## holmium arsenide (100) [Fm-3m]/barium oxide (100) [Fm-3m] interface, lattice match 2
r2SCAN+rVV10 results
shortest interfacial contact distance: 2.08 Å
potential step due to the interface dipole: 2.10 eV

## thallium(0001)/1L tungsten disulfide
r2SCAN+rVV10 results
work of adhesion W_adh for rigid separation: 0.439 J m-2
interlayer spacing at the contact: 3.16 Å
WF of the contact: 3.53 eV
shift of the vacuum level caused by the 2D overlayer: 0.611 eV

## P-3m1 CaZn2P2(0001) on Fm-3m Xe(111), fit 2
r2SCAN+rVV10 with HSE06 band edges results
valence band discontinuity ΔE_v (positive if higher in CaZn2P2): 3.77 eV
conduction band discontinuity ΔE_c (positive if higher in CaZn2P2): -1.70 eV

## silver(111) [Fm-3m]/yttrium orthoaluminate (110) [Pnma] interface, lattice match 3
r2SCAN+rVV10 results
shortest interfacial contact distance: 2.36 Å
potential step due to the interface dipole: 0.772 eV

## dicopper tin trisulfide (010) [Cc]/silicon(110) [Fd-3m] interface
r2SCAN+rVV10 with HSE06 band edges results
valence band discontinuity ΔE_v (positive if higher in Cu2SnS3): 0.114 eV
conduction band discontinuity ΔE_c (positive if higher in Cu2SnS3): -0.399 eV

## palladium(100) [Fm-3m]/strontium pyroniobate (010) [Cmc21] interface, lattice match 2
r2SCAN+rVV10 results
shortest interfacial contact distance: 2.21 Å
potential step due to the interface dipole: 1.31 eV

## germanium dioxide (110) [P42/mnm]/SrBiO3(10-1) [P21/c] interface
r2SCAN+rVV10 with HSE06 band edges results
valence band discontinuity ΔE_v (positive if higher in GeO2): -2.03 eV
conduction band discontinuity ΔE_c (positive if higher in GeO2): 0.634 eV

## amorphous Sn0.8Si0.2O2 on 4H-SiC
dielectric-dependent PBE0 results
remark: a learned potential made the glass
theoretical band gap of the dielectric: 4.06 eV

## germanium telluride (111) [Fm-3m] with a platinum silicide (101) [Pnma] overlayer
r2SCAN+rVV10 with HSE06 band edges results
remark: this method failed a lab check: a barrier's change between two metals on one substrate
electron Schottky barrier: 0.331 eV
hole Schottky barrier: -0.0496 eV

## yttrium pyrogermanate (100) [P43212]/hafnium silicate (100) [I41/amd] interface
r2SCAN+rVV10 with HSE06 band edges results
valence band discontinuity ΔE_v (positive if higher in Y2Ge2O7): -0.312 eV
conduction band discontinuity ΔE_c (positive if higher in Y2Ge2O7): -1.77 eV

## silver subfluoride (01-11) [P-3m1]/zinc indium telluride (100) [I-4] interface
r2SCAN+rVV10 results
remark: this method failed a lab check: work of separation
interfacial work of separation: 0.555 J m-2

## Pnma Ca2Sn(001) on P-4m2 Si3Ge(110) [diamond structure (100)]
r2SCAN+rVV10 results
interfacial work of separation: 1.55 J m-2
shortest interfacial contact distance: 2.60 Å
potential step due to the interface dipole: -1.97 eV

## cadmium diarsenide (100) [I4122]/calcium oxide (100) [Fm-3m] interface
r2SCAN+rVV10 results
interfacial work of separation: 0.489 J m-2
shortest interfacial contact distance: 2.24 Å
potential step due to the interface dipole: 1.31 eV

## YMoN3 (C2/c)
HSE results
theoretical band gap: 3.0 eV

## calcium hexafluoroplatinate (11-20) [R-3]/silicon(100) [Fd-3m] interface
r2SCAN+rVV10 with HSE06 band edges results
valence band discontinuity ΔE_v (positive if higher in CaPtF6): -2.50 eV
conduction band discontinuity ΔE_c (positive if higher in CaPtF6): 1.03 eV

## diiridium phosphide (111) [Fm-3m]/zinc oxide (0001)B [P63mc] interface, lattice match 2
r2SCAN+rVV10 results
remark: this method failed a lab check: work of separation
interfacial work of separation: 1.81 J m-2